First-principles data

## hexafluorobutadiene adsorbed on Si(100)-(2×1), with one Cl on each dimer atom, non-dissociative adsorption, θ = 0.85 nm⁻²
r2SCAN+rVV10 results
closest-contact distance between adsorbate C and surface Cl atoms not bonded to each other: 3.33 Å

## acetylacetone (enol) adsorbed on Ge(100)-(2×1), with one Cl on each dimer atom, non-dissociative adsorption, θ = 0.78 nm⁻²
r2SCAN+rVV10 results
closest-contact distance between adsorbate C and surface Cl atoms not bonded to each other: 3.16 Å

## hexafluoroacetylacetone (enol) adsorbed on chlorinated monoclinic HfO2(-111), with 2.3 terminal Cl and 6.9 bridging Cl per nm², coverage 0.76 per nm², intact
r2SCAN+rVV10 results
closest-contact distance between adsorbate C and surface Cl atoms not bonded to each other: 3.31 Å
largest C-F bond length change upon adsorption: 0.026 Å

## CF2 on Si0.5Ge0.5(100)-(2×1):Cl, one Cl on every dimer atom, non-dissociative adsorption, θ = 0.82 nm⁻²
r2SCAN+rVV10 results
remark: one random arrangement of the alloy; at best metastable, as a reacted form is lower in r2SCAN+rVV10
closest-contact distance between adsorbate C and surface Cl atoms not bonded to each other: 3.21 Å
largest C-F bond length change upon adsorption: -0.001 Å